Calculated properties

According to r2SCAN+rVV10, NiMo6Te8 (nickel molybdenum telluride) (P1) has a shear modulus of 28 GPa and a Young's modulus of 71 GPa. According to r2SCAN, ZnBeSe2 (zinc beryllium selenide) (I-42d) has a mean electron mass of 0.24 electron masses. According to r2SCAN, Mo3Se4 (R-3) has a net moment of 0.00 μB per atom. At the r2SCAN level, a (001)-oriented surface of intermetallic Mn3Al (I4/mmm) (remark: on the Mn side of (001), next to Al and Mn) shows an energy of N2's fragments side by side in r2SCAN of -3.01 eV.